Computed values

We ran r2SCAN on GaCoSc<sub>2</sub>C (space group P4/mmm, tetragonal) and found that its electrons per atom (filled shells, Sc 3d) is 1.8, its band centre from the Fermi level (filled shells, Sc 3d) is -2.44 eV, its electrons per atom (filled shells, Co 3d) is 7.6, its band centre from the Fermi level (filled shells, Co 3d) is -2.69 eV, its electrons per atom (filled shells, Ga 4s) is 1.3 and its band centre from the Fermi level (filled shells, Ga 4s) is -6.68 eV. When C<sub>11</sub>H<sub>12</sub>N<sub>2</sub>O<sub>9</sub> (space group P-1, triclinic) is calculated with r2SCAN+rVV10, the electrons per atom (filled shells, C 2p) is 2.5, the band centre from the valence band top (filled shells, C 2p) is -5.27 eV, the electrons per atom (filled shells, H 1s) is 0.6, the band centre from the valence band top (filled shells, H 1s) is -5.50 eV, the electrons per atom (filled shells, O 2p) is 4.4 and the band centre from the valence band top (filled shells, O 2p) is -3.99 eV. When AlCuPdHf (space group F-43m, cubic) is calculated with r2SCAN, the electrons per atom (filled shells, Hf 5d) is 3.2, the band centre from the Fermi level (filled shells, Hf 5d) is -2.78 eV, the electrons per atom (filled shells, Pd 4d) is 9.2, the band centre from the Fermi level (filled shells, Pd 4d) is -4.03 eV, the electrons per atom (filled shells, Cu 3d) is 9.7 and the band centre from the Fermi level (filled shells, Cu 3d) is -3.46 eV. We ran r2SCAN on Ti2NbRh2Al5 (space group P4/mbm) and found that its electrons per atom (filled shells, Al 3p) is 2.3 and its band centre from the Fermi level (filled shells, Al 3p) is -3.75 eV. When Pu<sub>3</sub>Ac<sub>2</sub>BaTe<sub>6</sub> (space group C2/m, monoclinic) is calculated with r2SCAN+rVV10, the electrons per atom (filled shells, Ba 5p) is 6.0, the band centre from the Fermi level (filled shells, Ba 5p) is -14.41 eV, the electrons per atom (filled shells, Ac 6d) is 2.2, the electrons per atom (filled shells, Ac 5f) is 0.4, the band centre from the Fermi level (filled shells, Ac 5f) is -3.48 eV and the electrons per atom (filled shells, Pu 6d) is 2.0. We ran r2SCAN on Pd<sub>5</sub>Mn<sub>2</sub>Mg (space group I4/mmm, tetragonal) and found that its electrons per atom (filled shells, Mn 3d) is 5.4, its band centre from the Fermi level (filled shells, Mn 3d) is -3.47 eV, its electrons per atom (filled shells, Pd 4d) is 9.5 and its band centre from the Fermi level (filled shells, Pd 4d) is -2.97 eV. We ran r2SCAN on Ga<sub>4</sub>Ni<sub>2</sub>La (space group Pnma, orthorhombic) and found that its electrons per atom (filled shells, La 5d) is 2.2, its band centre from the Fermi level (filled shells, La 5d) is -2.40 eV, its electrons per atom (filled shells, La 4f) is 0.2, its band centre from the Fermi level (filled shells, La 4f) is -1.59 eV, its electrons per atom (filled shells, Ni 3d) is 8.9 and its band centre from the Fermi level (filled shells, Ni 3d) is -2.02 eV. When BaGa2Ge2O8 (space group P21/c) is calculated with r2SCAN, the electrons per atom (filled shells, Ge 4s) is 0.5, the band centre from the valence band top (filled shells, Ge 4s) is -6.51 eV, the electrons per atom (filled shells, Ge 4p) is 1.0, the band centre from the valence band top (filled shells, Ge 4p) is -3.32 eV, the electrons per atom (filled shells, O 2p) is 5.0 and the band centre from the valence band top (filled shells, O 2p) is -1.74 eV. When InZr4S8 (space group R-3m) is calculated with r2SCAN+rVV10, the electrons per atom (filled shells, In 5s) is 1.7, the band centre from the Fermi level (filled shells, In 5s) is -3.66 eV, the electrons per atom (filled shells, In 5p) is 1.0, the electrons per atom (filled shells, Zr 4d) is 2.7, the electrons per atom (filled shells, S 3p) is 4.6 and the band centre from the Fermi level (filled shells, S 3p) is -3.92 eV. When GaBe<sub>2</sub>NaCl<sub>6</sub> (space group C2/c, monoclinic) is calculated with r2SCAN, the electrons per atom (filled shells, Ga 4s) is 1.9, the band centre from the valence band top (filled shells, Ga 4s) is -2.10 eV, the electrons per atom (filled shells, Ga 4p) is 0.7, the electrons per atom (filled shells, Cl 3p) is 5.4 and the band centre from the valence band top (filled shells, Cl 3p) is -2.27 eV. We ran r2SCAN on In<sub>3</sub>Ca<sub>4</sub>Ge (space group P4/mmm, tetragonal) and found that its electrons per atom (filled shells, In 5s) is 1.6, its band centre from the Fermi level (filled shells, In 5s) is -5.32 eV, its electrons per atom (filled shells, In 5p) is 2.7, its band centre from the Fermi level (filled shells, In 5p) is -1.64 eV, its electrons per atom (filled shells, Ge 4s) is 1.8 and its band centre from the Fermi level (filled shells, Ge 4s) is -8.16 eV. We ran r2SCAN on Al<sub>2</sub>Cu<sub>3</sub>Ca (space group P6/mmm, hexagonal) and found that its electrons per atom (filled shells, Cu 3d) is 9.7, its band centre from the Fermi level (filled shells, Cu 3d) is -3.42 eV, its electrons per atom (filled shells, Al 3p) is 2.8 and its band centre from the Fermi level (filled shells, Al 3p) is -3.20 eV. We ran r2SCAN+U on Mn<sub>2</sub>Sr<sub>2</sub>BaSi<sub>4</sub>O<sub>14</sub> (space group C2, monoclinic) and found that its electrons per atom (filled shells, O 2p) is 5.2 and its band centre from the valence band top (filled shells, O 2p) is -3.52 eV. We ran r2SCAN on IrAgLa<sub>2</sub>O<sub>6</sub> (space group R-3, rhombohedral) and found that its electrons per atom (filled shells, Ag 4d) is 9.7, its band centre from the valence band top (filled shells, Ag 4d) is -2.75 eV, its electrons per atom (filled shells, La 5d) is 1.1, its band centre from the valence band top (filled shells, La 5d) is -4.00 eV, its electrons per atom (filled shells, La 4f) is 0.2 and its band centre from the valence band top (filled shells, La 4f) is -2.91 eV. We ran r2SCAN on Cu<sub>3</sub>PdLa<sub>3</sub> (space group Imm2, orthorhombic) and found that its electrons per atom (filled shells, Cu 3d) is 9.7 and its band centre from the Fermi level (filled shells, Cu 3d) is -3.11 eV. When InBi<sub>3</sub>Te<sub>4</sub> (space group I4/mmm, tetragonal) is calculated with r2SCAN+rVV10, the electrons per atom (filled shells, Bi 6s) is 1.9, the band centre from the Fermi level (filled shells, Bi 6s) is -11.28 eV, the electrons per atom (filled shells, Bi 6p) is 2.8, the band centre from the Fermi level (filled shells, Bi 6p) is -3.36 eV, the electrons per atom (filled shells, In 5s) is 1.7 and the band centre from the Fermi level (filled shells, In 5s) is -4.35 eV. When Ir<sub>5</sub>W<sub>3</sub> (space group Cmmm, orthorhombic) is calculated with r2SCAN, the electrons per atom (filled shells, W 5d) is 4.9, the band centre from the Fermi level (filled shells, W 5d) is -3.65 eV, the electrons per atom (filled shells, Ir 5d) is 7.8 and the band centre from the Fermi level (filled shells, Ir 5d) is -3.98 eV. When C9H15NO7 (space group Cc) is calculated with r2SCAN+rVV10, the electrons per atom (filled shells, N 2p) is 3.6 and the band centre from the valence band top (filled shells, N 2p) is -7.45 eV. When Sc<sub>4</sub>AuSe<sub>2</sub>S (space group P2/m, monoclinic) is calculated with r2SCAN, the electrons per atom (filled shells, S 3p) is 4.8 and the band centre from the Fermi level (filled shells, S 3p) is -5.22 eV. We ran r2SCAN+rVV10 on U<sub>2</sub>TlRb<sub>3</sub>Te<sub>6</sub> (space group C2/m, monoclinic) and found that its electrons per atom (filled shells, Rb 4p) is 6.0, its band centre from the valence band top (filled shells, Rb 4p) is -11.32 eV, its electrons per atom (filled shells, Tl 6s) is 1.9, its band centre from the valence band top (filled shells, Tl 6s) is -4.26 eV, its electrons per atom (filled shells, Tl 6p) is 1.2 and its electrons per atom (filled shells, U 6d) is 2.4. When Ba4SrPa3O12 (space group Im-3m) is calculated with r2SCAN, the electrons per atom (filled shells, O 2p) is 4.9 and the band centre from the Fermi level (filled shells, O 2p) is -5.56 eV. When CuMnSe<sub>2</sub>O<sub>8</sub> (space group C2/m, monoclinic) is calculated with r2SCAN+U, the electrons per atom (filled shells, Cu 3d) is 9.2, the band centre from the valence band top (filled shells, Cu 3d) is -4.01 eV, the electrons per atom (filled shells, Mn 3d) is 5.1, the band centre from the valence band top (filled shells, Mn 3d) is -2.32 eV, the electrons per atom (filled shells, Se 4p) is 1.4 and the band centre from the valence band top (filled shells, Se 4p) is -6.57 eV. When AlAu<sub>3</sub>Ag<sub>7</sub> (space group P3m1, trigonal) is calculated with r2SCAN, the electrons per atom (filled shells, Ag 4d) is 9.9, the band centre from the Fermi level (filled shells, Ag 4d) is -4.90 eV, the electrons per atom (filled shells, Au 5d) is 9.7, the band centre from the Fermi level (filled shells, Au 5d) is -4.48 eV, the electrons per atom (filled shells, Al 3p) is 2.7 and the band centre from the Fermi level (filled shells, Al 3p) is -3.70 eV. When SiTeCl (space group C2/m, monoclinic) is calculated with r2SCAN+rVV10, the electrons per atom (filled shells, Si 3p) is 2.4, the electrons per atom (filled shells, Te 5s) is 1.8, the band centre from the valence band top (filled shells, Te 5s) is -10.63 eV, the electrons per atom (filled shells, Te 5p) is 4.2, the band centre from the valence band top (filled shells, Te 5p) is -2.14 eV and the electrons per atom (filled shells, Cl 3p) is 5.4. When La2PdCu (space group Amm2) is calculated with r2SCAN, the electrons per atom (filled shells, La 5d) is 2.2, the band centre from the Fermi level (filled shells, La 5d) is -1.88 eV, the electrons per atom (filled shells, La 4f) is 0.1, the band centre from the Fermi level (filled shells, La 4f) is -1.92 eV, the electrons per atom (filled shells, Pd 4d) is 9.2 and the band centre from the Fermi level (filled shells, Pd 4d) is -3.40 eV. We ran r2SCAN on Au<sub>3</sub>AgAc<sub>2</sub> (space group Pmm2, orthorhombic) and found that its electrons per atom (filled shells, Au 5d) is 9.6 and its band centre from the Fermi level (filled shells, Au 5d) is -4.73 eV. We ran r2SCAN on La7Rh2Ge2 (space group Imm2) and found that its electrons per atom (filled shells, Ge 4s) is 1.4, its band centre from the Fermi level (filled shells, Ge 4s) is -7.95 eV, its electrons per atom (filled shells, Ge 4p) is 3.0 and its band centre from the Fermi level (filled shells, Ge 4p) is -1.80 eV. We ran r2SCAN on In<sub>6</sub>La<sub>5</sub>Ca (space group Cmmm, orthorhombic) and found that its electrons per atom (filled shells, In 5p) is 2.1 and its band centre from the Fermi level (filled shells, In 5p) is -1.49 eV. When Zn<sub>6</sub>Pt<sub>3</sub>Sr<sub>2</sub> (space group P-62m, hexagonal) is calculated with r2SCAN, the electrons per atom (filled shells, Pt 5d) is 9.5, the band centre from the Fermi level (filled shells, Pt 5d) is -3.08 eV, the electrons per atom (filled shells, Zn 3d) is 10 and the band centre from the Fermi level (filled shells, Zn 3d) is -7.40 eV. We ran r2SCAN on Sc6Sn2As (space group P-62m) and found that its electrons per atom (filled shells, As 4s) is 1.6, its band centre from the Fermi level (filled shells, As 4s) is -11.86 eV, its electrons per atom (filled shells, As 4p) is 4.1 and its band centre from the Fermi level (filled shells, As 4p) is -3.91 eV. When Ba2Au7Ge (space group P-4m2) is calculated with r2SCAN, the electrons per atom (filled shells, Ba 5p) is 6.0, the band centre from the Fermi level (filled shells, Ba 5p) is -13.61 eV, the electrons per atom (filled shells, Au 5d) is 9.8, the band centre from the Fermi level (filled shells, Au 5d) is -4.19 eV, the electrons per atom (filled shells, Ge 4s) is 1.7 and the band centre from the Fermi level (filled shells, Ge 4s) is -8.23 eV. When Rb3UCl7 (space group Cm) is calculated with r2SCAN+U, the electrons per atom (filled shells, Rb 4p) is 6.0, the band centre from the valence band top (filled shells, Rb 4p) is -9.49 eV, the electrons per atom (filled shells, U 6d) is 2.1, the electrons per atom (filled shells, U 5f) is 2.7, the band centre from the valence band top (filled shells, U 5f) is -0.73 eV and the electrons per atom (filled shells, Cl 3p) is 5.5.